First-principles data

compound & system & functional & remark & result \\
\hline
an isolated pair of neutral I and Xe atoms & lowest electronic state found, spin-unrestricted & scalar-relativistic r2SCAN & - & net number of unpaired spins (1.6 Å apart) 1; net number of unpaired spins (1.8 Å apart) 1; net number of unpaired spins (2 Å apart) 1; net number of unpaired spins (2.2 Å apart) 1; net number of unpaired spins (2.4 Å apart) 1; net number of unpaired spins (2.6 Å apart) 1 \\
isolated neutral Kr–Pd diatomic system & lowest electronic state found, spin-unrestricted & scalar-relativistic r2SCAN & - & net number of unpaired spins (0.3 Å apart) 0.00; net number of unpaired spins (0.35 Å apart) 2; net number of unpaired spins (0.45 Å apart) 2; net number of unpaired spins (0.5 Å apart) 2; net number of unpaired spins (0.7 Å apart) 0.00; net number of unpaired spins (0.8 Å apart) 0.00 \\
isolated neutral Ne–Fe diatomic system & lowest electronic state found, spin-unrestricted & scalar-relativistic r2SCAN & - & net number of unpaired spins (1.1 Å apart) 2; net number of unpaired spins (1.2 Å apart) 2; net number of unpaired spins (1.3 Å apart) 4; net number of unpaired spins (1.4 Å apart) 4; net number of unpaired spins (1.5 Å apart) 4; net number of unpaired spins (1.6 Å apart) 4 \\
pair of neutral Cs atoms in vacuum & lowest electronic state found, spin-unrestricted & scalar-relativistic r2SCAN & - & net number of unpaired spins (2.4 Å apart) 0.00; net number of unpaired spins (2.6 Å apart) 0.00; net number of unpaired spins (2.8 Å apart) 0.00; net number of unpaired spins (3 Å apart) 0.00; net number of unpaired spins (3.25 Å apart) 0.00; net number of unpaired spins (3.5 Å apart) 0.00 \\
isolated neutral As–Y diatomic system & lowest electronic state found, spin-unrestricted & scalar-relativistic r2SCAN & - & net number of unpaired spins (0.3 Å apart) 0.00; net number of unpaired spins (0.35 Å apart) 0.00; net number of unpaired spins (0.4 Å apart) 0.00; net number of unpaired spins (0.45 Å apart) 0.00; net number of unpaired spins (0.5 Å apart) 0.00; net number of unpaired spins (0.6 Å apart) 2 \\
an isolated pair of neutral Na and P atoms & lowest electronic state found, spin-unrestricted & scalar-relativistic ωB97M-V & unlike r2SCAN's & net number of unpaired spins (0.15 Å apart) 0.00; net number of unpaired spins (1.6 Å apart) 0.00 \\
isolated neutral Sc–Zr diatomic system & lowest electronic state found, spin-unrestricted & scalar-relativistic r2SCAN & - & net number of unpaired spins (0.6 Å apart) 1; net number of unpaired spins (0.7 Å apart) 1; net number of unpaired spins (0.8 Å apart) 1; net number of unpaired spins (0.9 Å apart) 1; net number of unpaired spins (1 Å apart) 3; net number of unpaired spins (1.1 Å apart) 3 \\
an isolated pair of neutral Sr and Bi atoms & lowest electronic state found, spin-unrestricted & scalar-relativistic r2SCAN & spin-contaminated, so the true ground state's may differ & net number of unpaired spins (0.5 Å apart) 5 \\
isolated neutral C–Ti diatomic system & lowest electronic state found, spin-unrestricted & scalar-relativistic MP2 & unlike r2SCAN's & net number of unpaired spins (0.125 Å apart) 2; net number of unpaired spins (0.15 Å apart) 2; net number of unpaired spins (0.2 Å apart) 2; net number of unpaired spins (0.25 Å apart) 2; net number of unpaired spins (0.3 Å apart) 2; net number of unpaired spins (0.35 Å apart) 2 \\
isolated neutral Sc–Hg diatomic system & lowest electronic state found, spin-unrestricted & scalar-relativistic r2SCAN & spin-contaminated, so the true ground state's may differ & net number of unpaired spins (2.8 Å apart) 1 \\
isolated neutral Ne–La diatomic system & lowest electronic state found, spin-unrestricted & scalar-relativistic Hartree-Fock & unlike r2SCAN's & net number of unpaired spins (0.4 Å apart) 3; net number of unpaired spins (0.5 Å apart) 5; net number of unpaired spins (0.9 Å apart) 3; net number of unpaired spins (2.2 Å apart) 3; net number of unpaired spins (2.4 Å apart) 3; net number of unpaired spins (2.6 Å apart) 3 \\
an isolated pair of neutral Al and Hg atoms & lowest electronic state found, spin-unrestricted & scalar-relativistic r2SCAN & - & net number of unpaired spins (2 Å apart) 1; net number of unpaired spins (2.2 Å apart) 1; net number of unpaired spins (2.4 Å apart) 1; net number of unpaired spins (2.6 Å apart) 1 \\
an isolated pair of neutral Ar and La atoms & lowest electronic state found, spin-unrestricted & scalar-relativistic ωB97M-V & unlike r2SCAN's & net number of unpaired spins (0.3 Å apart) 3; net number of unpaired spins (0.35 Å apart) 3; net number of unpaired spins (1.2 Å apart) 3; net number of unpaired spins (3 Å apart) 1; net number of unpaired spins (3.25 Å apart) 1; net number of unpaired spins (3.5 Å apart) 1 \\
isolated neutral Ar–Ru diatomic system & lowest electronic state found, spin-unrestricted & scalar-relativistic r2SCAN & spin-contaminated, so the true ground state's may differ & net number of unpaired spins (0.35 Å apart) 2 \\
isolated neutral Si–In diatomic system & lowest electronic state found, spin-unrestricted & scalar-relativistic MP2 & unlike r2SCAN's & net number of unpaired spins (2 Å apart) 1 \\
isolated neutral Ru–Pt diatomic system & lowest electronic state found, spin-unrestricted & scalar-relativistic r2SCAN & - & net number of unpaired spins (0.4 Å apart) 4; net number of unpaired spins (0.5 Å apart) 2; net number of unpaired spins (0.6 Å apart) 4; net number of unpaired spins (0.8 Å apart) 2; net number of unpaired spins (0.9 Å apart) 2; net number of unpaired spins (1 Å apart) 2 \\
an isolated pair of neutral Te and Lu atoms & lowest electronic state found, spin-unrestricted & scalar-relativistic r2SCAN & - & net number of unpaired spins (0.9 Å apart) 1; net number of unpaired spins (1 Å apart) 3; net number of unpaired spins (1.1 Å apart) 3; net number of unpaired spins (1.2 Å apart) 3; net number of unpaired spins (1.3 Å apart) 3; net number of unpaired spins (1.4 Å apart) 1 \\
isolated neutral Cl–Sr diatomic system & lowest electronic state found, spin-unrestricted & scalar-relativistic r2SCAN & - & net number of unpaired spins (1.1 Å apart) 3; net number of unpaired spins (1.2 Å apart) 1; net number of unpaired spins (1.3 Å apart) 1; net number of unpaired spins (1.4 Å apart) 1; net number of unpaired spins (1.5 Å apart) 1; net number of unpaired spins (1.6 Å apart) 1 \\
an isolated pair of neutral Kr and Hg atoms & lowest electronic state found, spin-unrestricted & scalar-relativistic MP2 & unlike r2SCAN's & net number of unpaired spins (0.6 Å apart) 0.00; net number of unpaired spins (0.7 Å apart) 0.00 \\
isolated neutral V–Bi diatomic system & lowest electronic state found, spin-unrestricted & scalar-relativistic MP2 & less sure, as one determinant describes the pair poorly; unlike r2SCAN's & net number of unpaired spins (1.4 Å apart) 0.00 \\
isolated neutral Zr–Cd diatomic system & lowest electronic state found, spin-unrestricted & scalar-relativistic r2SCAN & - & net number of unpaired spins (2.2 Å apart) 4; net number of unpaired spins (2.4 Å apart) 4; net number of unpaired spins (2.6 Å apart) 4; net number of unpaired spins (2.8 Å apart) 4 \\
isolated neutral K–Xe diatomic system & lowest electronic state found, spin-unrestricted & scalar-relativistic r2SCAN & - & net number of unpaired spins (0.25 Å apart) 1; net number of unpaired spins (0.3 Å apart) 3; net number of unpaired spins (0.35 Å apart) 1; net number of unpaired spins (0.4 Å apart) 1; net number of unpaired spins (0.45 Å apart) 1; net number of unpaired spins (0.5 Å apart) 1 \\
isolated neutral B–Os diatomic system & lowest electronic state found, spin-unrestricted & scalar-relativistic Hartree-Fock & unlike r2SCAN's & net number of unpaired spins (1.2 Å apart) 3; net number of unpaired spins (1.3 Å apart) 3; net number of unpaired spins (1.4 Å apart) 3 \\
an isolated pair of neutral K and Re atoms & lowest electronic state found, spin-unrestricted & scalar-relativistic LDA & unlike r2SCAN's & net number of unpaired spins (1.5 Å apart) 2; net number of unpaired spins (1.6 Å apart) 2; net number of unpaired spins (1.8 Å apart) 2; net number of unpaired spins (2 Å apart) 2 \\